First-principles data

ZnCoMg₁₄ [Amm2] by r2SCAN => log moment slope with log volume 0.35, hydrostatic bulk modulus 42.2 GPa
strontium-intercalated graphite (SrC₆) by r2SCAN => mean Bader basin volume (Sr) 24.9 Å³, mean Bader basin volume (C) 9.1 Å³
RhNi₃Sc₂Si₄ [P4̄m2] by r2SCAN => mean Bader basin volume (Sc) 10.9 Å³, mean Bader basin volume (Ni) 14.8 Å³, mean Bader basin volume (Rh) 19.3 Å³, mean Bader basin volume (Si) 13.6 Å³
Ga₃Ru₂NiSc₃ [P6̄2m] by r2SCAN => states at the Fermi level 0.69 per eV per atom
Sc₄C₂SbTe [P6̄m2] by r2SCAN => band centre from the Fermi level (filled shells, Sb 5p) -3.01 eV, electrons per atom (filled shells, Te 5s) 1.7, band centre from the Fermi level (filled shells, Te 5s) -11.93 eV, electrons per atom (filled shells, Te 5p) 4.6, band centre from the Fermi level (filled shells, Te 5p) -3.57 eV
Ba₂HCl₃ [Ibam] by r2SCAN+rVV10 => electron effective mass 1.10 m_e
SrCa2V2O8 [R-3m] by HSE06 => computed least direct gap 5.32 eV, computed band gap with spin-orbit coupling 5.07 eV
Au₃Pd₄Fe [P4/mmm] by r2SCAN => reflectance (450 nm) 60 %, reflectance (550 nm) 65 %, reflectance (633 nm) 67 %, reflectance (650 nm) 68 %
LaAuAsO [P4/nmm] by r2SCAN => formation energy -1.83 eV/atom
Sr(OH)I·4H₂O [P1̄] by r2SCAN+rVV10 => formation energy -1.34 eV/atom
Au₃Ge₂ [Cmcm] by r2SCAN => states at the Fermi level 0.36 per eV per atom
ordered Mg₀.₅Cd₀.₅S [P4̄m2] by r2SCAN => electron effective mass 0.24 m_e